Simulation summary

With PBEsol on r2SCAN geometries, we obtain for Fe interstitial migration in HfN [Fm-3m] (remark: not checked against measurements) a migration barrier in all three dimensions of 0.32 eV, a formation energy of the highest transition state for Fe migration, referenced to bulk Fe of 7.29 eV, an energy cost of the true interstitial over the most stable form, where it replaces a host atom on its site of 0.00 eV and a migration barrier for purely interstitial diffusion, without occupying a host lattice site of 0.32 eV.

Calculations on grain-boundary diffusion of Au along the Σ11 (113)[1-10] symmetric tilt boundary of fcc Rh with PBEsol (remark: the same calculation in r2SCAN missed its lab check) yield an excess energy of Au on a substitutional site over the most favorable Au configuration there of 0.00 eV and a substitutional gold–rhodium vacancy pair energy relative to the most stable gold state there of 1.47 eV.

Calculations on an I atom (bonded to Ge of the surface) of reacted SiH2I2 (split into ClH2ISi (with Cl from the slab, with no bond to the surface) and I (on Ge)) on Si0.5Ge0.5(100)-(2×1), with one Cl on each dimer atom (coverage 0.82 per nm²) with PBEsol ΔSCF on r2SCAN+rVV10 geometries (remark: not checked against measurements; one random arrangement of the alloy; other products may be lower) yield a chemical shift ΔE_b of the iodine 3d5/2 binding energy relative to iodine bonded to silicon in SiH2I2 vapour of -1.74 eV.

With r2SCAN+rVV10, we obtain for the reaction Si-O + HCl → Si-Cl + H-O of one molecule with one Si-O bond in Si4O5N2 with an amorphous structure (at the TS for a typical Si–O bond with length 1.64 Å and Si–O–Si angle 117°, attacked Si having 3 O and 1 N neighbors, leaving O having 2 Si) (remark: a learned potential made the glass) an imaginary wavenumber ν̃‡ with the spectator glass atoms fixed of 22 1/cm, a Si(attacked)–O(leaving) distance of 1.80 angstrom, an internuclear distance r between the attacked silicon and the chlorine of the attacking molecule of 2.67 angstrom, a distance between the Cl of the molecule and the transferred H of 1.62 angstrom and an interatomic distance between the departing O and the migrating H of 1.10 angstrom.

Calculations on the first transition state in the aqueous cleavage of the Si-C bond of SiF3-CH=CH2 (a cluster model of a low-k film, as made or after a plasma) by HF (3 further explicit waters, etchant at 1 mol/L, associative path; at this point: Si-F forms and H transfer) with ωB97M-V/SMD//B3LYP-D4 yield a Wiberg bond index (WBI) for the Si-C bond to the departing group of 0.82, an IAO net charge q(Si) of the central atom of 1.97 e, an IAO atomic charge on the departing C atom of -0.64 e and a Wiberg index of the developing Si···F bond of 0.15.

With r2SCAN with HSE06 band edges, we obtain for an As_i center in O3PbZr [Pbam] (remark: a lower state may be missing; an unsure finite-size correction; the host's gap is unsure) a (5+/3+) charge transition level above the VBM of 1.57 eV and a (5+/3+) charge transition level below the CBM of 2.28 eV.

With r2SCAN, we obtain for the Al_Mg-V_Mg associate in MgO (charge state -1) a mean Bader charge per atom for 2 O atoms lying 1.5 Å from the defect center of -1.66 e, a mean Bader charge per atom for 2 O atoms lying 2.5 Å from the defect center of -1.69 e, a mean Bader charge per atom for 2 O atoms lying 2.7 Å from the defect center of -1.64 e, a mean Bader charge per atom for 2 Mg atoms lying 3.2 Å from the defect center of 1.67 e, a mean Bader charge per atom for 2 O atoms lying 3.3 Å from the defect center of -1.68 e and a mean Bader charge per atom for 2 O atoms lying 3.4 Å from the defect center of -1.64 e.

Calculations on the W/o-Hf0.5Zr0.5O2/W stack in short circuit ((001)-oriented Pca2_1 film, (110)-oriented metal) (8 cation planes thick, ordered alloy, bcc W strained to fit the film, abrupt single-domain model, polarization counted from cubic fluorite, with Mo in place of all the outermost cations and 1 O added for each outermost cation at its top interface, at the top electrode) with TASK on r2SCAN+rVV10 geometries (remark: the same calculation in r2SCAN+rVV10 missed its lab check; sensitive to spin; includes any change in the interface's bonding) yield a Δφ_Bn on switching P from pointing toward the electrode to pointing away from it of -0.02 eV.

Calculations on the band of the antisymmetric deformation of CH3 bonded to Pt (4 modes per cell) at the reacting site after the step Pt(MeCp)Me3 → Pt(MeCp)Me2* + Me* on O/Ru(0001) at θ = 1/4 ML, hcp hollow sites, (2×2) (in-plane cell area of 1.0 nm²) with r2SCAN+rVV10 (remark: such values missed their lab check in r2SCAN+rVV10; the product may have lower forms) yield an intensity-weighted average harmonic wavenumber of 1444 1/cm and a harmonic vibrational frequency upon H-to-D isotopic substitution of 1046 1/cm.

Calculations on SiH2Cl2 on InP(100) (2×2) with P dimers each bearing a single H (adsorbed without dissociation, 0.72/nm²) with r2SCAN+rVV10 (remark: at best metastable, as a reacted form is lower in r2SCAN+rVV10) yield a nearest nonbonded approach of adsorbate Cl to surface In of 3.70 angstrom, a largest-magnitude change in Si-Cl bond length on adsorption (signed) of 0.011 angstrom and a largest-magnitude change in Si-H bond length on adsorption (signed) of -0.005 angstrom.

Calculations on a surface Ga atom (bonded to 3 O, and to F of the adsorbate; 0.1 Å below the adsorbate-free surface's top heavy atom) beside reacted SiF4 (split into F3Si (on Ga and O) and F (on Ga)) on bare β-Ga2O3(010) (coverage 0.73 per nm²) with r2SCAN+rVV10 (remark: the surface is metastable, as it has a lower form; other products may be lower) yield a shortest Ga-O bond distance of 1.76 angstrom, a d_max(Ga–O) of 1.87 angstrom and a length of the Ga-F bond to the adsorbed species of 1.94 angstrom.

Calculations on sodium impurity atoms dissolved in CMo [P-6m2] (element-rich limits at μ_i = μ_i(pure element) or where a vacancy formation energy reaches zero, other compounds neglected) with r2SCAN (remark: not checked against measurements) yield an equilibrium interstitial diffusion activation energy Q in the Mo-rich limit, measured from its lowest-energy site of 5.56 eV and an equilibrium interstitial diffusion activation energy Q in the C-rich limit, measured from its lowest-energy site of 5.99 eV.

Calculations on the Ti_Hf-N_i associate in monoclinic HfO2 (C1-symmetric defect with net charge +2) with RPBE at r2SCAN's lattice yield an average distance between the defect N atom and 2 neighboring O atoms of 1.375 angstrom.

With PBEsol ΔSCF on r2SCAN+rVV10 geometries, we obtain for a C atom (bonded to 3 H and Al) of intact adsorbed AlMe2(OiPr) on bare Ir(111) (coverage 0.98 per nm²) (remark: not checked against measurements; partly dissociated, with a bond stretched by over 18%) a core-level C 1s binding-energy shift (relative to C bonded to 3 H and Al in gaseous AlMe2(OiPr), 1.95 Å from its heavy neighbour, after adding the adsorbate-free surface's work function) of -0.89 eV.

Calculations on an adlayer of atomic O on Al/Cu-terminated θ-CuAl2(101) (1.41 nm² cell) with optB88-vdW//rev-vdW-DF2 (remark: not checked against measurements; the surface itself rearranges; at best metastable in rev-vdW-DF2; may be far too high, as forms that rebuild the surface were set aside; the thin slab's top layer has slid) yield an adsorbate formation energy averaged over the layer, 14.9 nm⁻², with the chemical potential set by O2(g) of -4.44 eV.

Calculations on the band of the Si-N stretch of NH2 bonded to Hf and Si (2 modes per cell) at the reacting site after the step N-HfCl(NH2)2* + NH3 → N-Hf(NH2)3* + HCl (earlier: HfCl4 binds at N-H and loses Cl as HCl, then NH3 replaces the grafted group's Cl with NH2, releasing HCl (twice)) on β-Si3N4(0001) with 6.0 NH2/nm² and 6.0 NH/nm² (in-plane cell area of 1.5 nm²) with r2SCAN+rVV10 (remark: the product may have lower forms; less sure, as it couples to atoms that were held) yield a relative contribution of the named vibration to the band of 75 %.

Calculations on the O_N-O_N associate in AlN (charge -1, spin 1/2, about C1 symmetry, nucleus: Al with 3 N at 1.94 to 1.98 Å and 1 Al at 2.54 Å, 3.0 Å from the atom with the most spin) with r2SCAN on HSE06 geometries (remark: this charge is never the stable one; the isotropic part lacks core polarization) yield an isotropic component of the aluminum-27 hyperfine interaction of -76.6 MHz and a ²⁷Al anisotropic hyperfine constant b (A∥ = a + 2b) of 12.6 MHz.

With optB86b-vdW on r2SCAN geometries, we obtain for Ir diffusion via vacancies in CHf [Fm-3m] (Hf-site species + V_Hf pair, chemical-potential range cut off by elemental precipitation or spontaneous vacancies, stability against other compounds not imposed) (remark: the same calculation in r2SCAN missed its lab check; diffusion in real samples may be far faster) an activation energy for diffusion including vacancy formation in the hafnium-rich limit of 12.53 eV and an activation energy for diffusion including vacancy formation in the carbon-rich limit of 11.11 eV.

Calculations on a Sr_Al center in ordered Ga0.875Al0.125As [F-43m] (ordered alloy) with HSE06 (remark: spin-orbit coupling matters here, and is left out; may be too deep; not checked against measurements) yield a (0/-) charge transition level above the VBM of 0.43 eV and a (0/-) charge transition level below the CBM of 1.06 eV.

With PBEsol on HSE06 geometries, we obtain for C on Si's site next to S on O's site in α-quartz SiO2 [P3221] (charge +1, spin 1/2, about C1 symmetry, nucleus: S with 1 Si at 2.09 Å, part of the defect and with the most spin) a ³³S nuclear quadrupole coupling constant of -40.9 MHz and an atomic spin population (Voronoi partitioning) of 0.830 electrons.

With RPBE//rev-vdW-DF2, we obtain for the surface reaction Si3H8(ads) → SiH3SiHSiH3(ads) + H(ads) on Ni/Si-terminated NiSi(111) initially covered with PF3 at 2.6 per nm² (in-plane cell area 1.16 nm²) (remark: any barrier to entering the layer is left out) an E_TS relative to the gas-phase reactant of 1.21 eV.

Calculations on the reaction Ni(EtCp)2* → Ni(EtCp)* + (EtCp)* on Al/Ni-terminated NiAl(110) precovered with 11.0 H per nm² (1.64 nm² cell) with harmonic transition-state theory on optB88-vdW//rev-vdW-DF2 (remark: the same calculation in rev-vdW-DF2 missed its lab check on clean surfaces' barriers; may be too fast, as any rise to the separated fragments isn't counted) yield a log10 of the rate constant of the forward reaction in s⁻¹ at 200 °C of 6.0, a log10 of the rate constant of the forward reaction in s⁻¹ at 300 °C of 6.9 and a log10 of the rate constant of the forward reaction in s⁻¹ at 400 °C of 7.6.

With PBEsol on rescaled r2SCAN geometries, we obtain for a freestanding 3.99 nm thick membrane with (110) surface orientation, made of Nb [Im-3m] (17-atomic-layer-thick film) (remark: this method missed its lab check on elements' work functions) a workfunction ϕ of 4.61 eV.

With r2SCAN, we obtain for the Be_Ga-Be_Ga associate in GaN (charge -1, Cs symmetry, local vibrational mode: the 4th highest of 9, in a phonon gap) (remark: its lab check passed, but had no case like this) a Δω_harm (¹⁴N → ¹⁵N at an N site 1.77 Å from the defect Be) of -4.5 1/cm.

With HISS, we obtain for a Pt_C center in diamond (C) (N↑ − N↓ equivalent to 2 μB at q = 0 and 3 μB at q = -1, higher-lying local minimum at q = 0) (remark: such values missed their lab check) a vertical emission energy for recombination of a conduction band electron with the defect in charge state 0 of 1.74 eV, a vertical photoionisation energy for electron release from charge state -1 of 2.18 eV, a vertical emission energy for radiative capture of a hole by the defect in charge state -1 of 3.83 eV and a vertical photoionization energy for hole emission from charge state 0 of 4.28 eV.

Calculations on InAlP2 (P-4m2) with C on 3.12% of the P sites (6.8×10²⁰ cm⁻³) (ordered alloy, periodic array of neutral dopants, at the undoped r2SCAN lattice, no spin-orbit coupling) with TASK on r2SCAN geometries (remark: the same calculation in HSE06 missed its lab check) yield a rigid-band optical effective mass of the undoped host along the c axis at the same hole density of 0.723 m_0 and an optical effective mass perpendicular to the c axis of the undoped host in the rigid-band approximation at the same hole concentration of 0.613 m_0.

Calculations on Ti diffusion along the Σ7(321)[-111] STGB in fcc Al with PBEsol (remark: the same calculation in r2SCAN missed its lab check; metastable, as the host can rebuild around the defect) yield an energy barrier for migration along [-111] of the pair formed by Ti on an Al site and an Al vacancy of 1.10 eV and an energy barrier for migration along [1-45] of the pair formed by Ti on an Al site and an Al vacancy of 1.10 eV.

Calculations on the third transition state in the aqueous cleavage of the Si-N bond of Si(NHSiH3)(OH)2-NHSiH3 (a cluster model of silicon nitride) by HF2⁻ with NH4⁺ (3 further explicit waters, etchant at 1 mol/L, its parts already together, associative path; at this point: Si-N breaks) with B3LYP-D4/C-PCM yield a silicon–nitrogen separation along the bond to the leaving group of 2.325 angstrom and an abs(ν_imag) of 105 1/cm.

With HSE06 on r2SCAN+rVV10 geometries, we obtain for Lu-doped polar orthorhombic Hf0.5Zr0.5O2 (Pca2₁) with Lu on 6.25% of cation sites and charge-compensating vacancies on 1.56% of O sites (film constrained in plane to the (001) net of the polar phase, biaxially strained by -2%, own lowest-energy orientation, alloy modeled by one Hf15Zr15Lu2O63 SQS) (remark: not checked against measurements) a total energy difference with respect to the Pca2_1 ferroelectric film of -28.9 meV per formula unit.

Calculations on interstitial H at the Σ3 (111)[1-10] symmetric tilt grain boundary in diamond-cubic Si (defect charge -1, 1 atom per 1.16 nm² of GB plane) with DD-PBE0 (remark: not checked against measurements; no finite-size charge correction) yield an E_seg at the most stable segregation site, relative to an interstitial site in bulk Si (negative if bound) of -0.17 eV.

Calculations on polar orthorhombic (Pca21) Hf0.5Zr0.5O2 with Ca on 3.12% of the cation sites and W on 3.12% of the cation sites (fully relaxed, one Hf15Zr15CaWO64 SQS, uniform switching through the tetragonal P4_2/nmc structure) with r2SCAN (remark: the same calculation in r2SCAN+rVV10 missed its lab check; real films switch at far lower fields) yield an intrinsic E_c from the steepest slope of the path (forward) of 11.0 MV/cm and an intrinsic coercive field from the maximum slope of the switching path, backward of 9.5 MV/cm.

Calculations on a freestanding nanowire (growth direction [100], diameter 0.99 nm) of NTa [Fm-3m] (wire stoichiometry Ta16N16, 32 atoms in the 1D unit cell, temperature 300 K, axial current flow) with RPBE on rescaled r2SCAN geometries (remark: not checked against measurements; functionals differ widely on its moments) yield a ballistic conductance for a Fermi level shift of -0.2 eV of 8.95 G₀, a ballistic conductance for a Fermi level shift of -0.1 eV of 8.68 G₀, a ballistic conductance for a Fermi level shift of +0.1 eV of 8.79 G₀ and a ballistic conductance for a Fermi level shift of +0.2 eV of 7.68 G₀.